| Crystal | Symmetry | Theory | Hole mass (harmonic mean over directions) [m_e] |
|---|---|---|---|
| YGa4ScN6 | P3m1 | PBEsol | 0.604 |